{"formula": "the intermediate in the aqueous cleavage of the Ge-H bond of GeH3-H by NH2O⁻", "case": "3 further explicit waters, etchant at 1 mol/L, direct path with no adduct; at this point: with the bond broken and a new group on the center", "xc": "B3LYP-D4/C-PCM", "Ge–H distance to the leaving group [Å]": 5.578, "internuclear separation R(Ge–O) of the new bond [Å]": 1.858, "angle between the newly bound group and the leaving group at the reaction center [deg]": 21}
{"formula": "protolytic elimination of H2 from GeH3NH2 + NH3 to form GeH2(NH2)2 in the gas phase", "xc": "ωB97X-D3(BJ)", "length of the reacting Ge–H bond in the first reactant [Å]": 1.54, "Ge–H Mayer bond order in the first reactant (reacting bond)": 0.96, "Hirshfeld stockholder charge of the first reactant's germanium atom [e]": 0.33, "reacting H-N bond distance in reactant 2 [Å]": 1.01, "BO_Mayer(H–N) of the reacting bond in reactant 2": 1.00}